Calculated properties

When a Sn–vacancy defect pair (Sn_{Ge}–V_{Si}) in zincblende Si0.5Ge0.5 (an ordered alloy, charge +1, spin 1/2, about Cs symmetry, nucleus: Si with 3 Ge at 2.39 to 2.44 Å and 1 Sn at 2.68 Å, 5.86 Å from the atom with the most spin) is calculated with PBEsol on HSE06 geometries (remark: sensitive to the k-mesh; the isotropic part lacks core polarization), the ²⁹Si a_iso is -37.7 MHz and the ²⁹Si dipolar hyperfine coupling T (A∥ = a_iso + 2T) is -6.73 MHz.